Task: estimate the HSE06 result for a K-for-Li substitution in trigonal lithium niobate (site fraction 1/8).
Answer: calculated maximum gap around the Fermi energy 4.707 eV and calculated energy gap between occupied and unoccupied states 4.707 eV
When undoped LiNbO3 (R3c) is measured, the band gap is 4.19 eV (ultraviolet reflectivity).

Q: What does PBEsol give for a Na-for-In substitution in cadmium indate (CdIn2O4) in I41/amd (site fraction 1/8)?
A: The calculated maximum gap around the Fermi energy is 1.056 eV and the calculated energy gap between occupied and unoccupied states is 0.000 eV.

Q: What does HSE06 give for AgRhSnS4 in Imma?
A: The calculated maximum gap around the Fermi energy is 1.648 eV and the calculated energy gap between occupied and unoccupied states is 1.648 eV.

Task: estimate the PBEsol result for a neutral Na monovacancy (site 2 of 2) in Na2LaYSe4 in P2/m (32-atom supercell) (remark: doubtful: the moment doesn't fit the electron count, so bands are partly filled on this k-mesh).
Answer: calculated maximum gap around the Fermi energy 1.903 eV and calculated energy gap between occupied and unoccupied states 0.000 eV

Task: estimate the HSE06 result for a Se-for-O substitution in β-lead dioxide (site fraction 1/16).
Answer: calculated maximum gap around the Fermi energy 0.355 eV and calculated energy gap between occupied and unoccupied states 0.355 eV
Experimentally, undoped PbO2 (β, P42/mnm) has an optical gap of 1.7 eV.

Task: estimate the LDA result for ordered GaP0.75As0.25 in P2221.
Answer: calculated maximum gap around the Fermi energy 1.255 eV and calculated energy gap between occupied and unoccupied states 1.255 eV
As measured, GaP0.75As0.25 (alloy, F-43m) has a band gap of 2.12 eV (300 K, indirect, single-crystal epitaxial film, optical measurement).

Task: estimate the PBEsol result for a S-for-O substitution (4-fold site) in mercury tungstate (HgWO4) in C2/c (site fraction 1/16).
Answer: calculated maximum gap around the Fermi energy 1.818 eV and calculated energy gap between occupied and unoccupied states 1.818 eV

Q: What does mBEEF give for CaPbSn2O6 in Amm2?
A: The calculated maximum gap around the Fermi energy is 2.288 eV and the calculated energy gap between occupied and unoccupied states is 2.288 eV.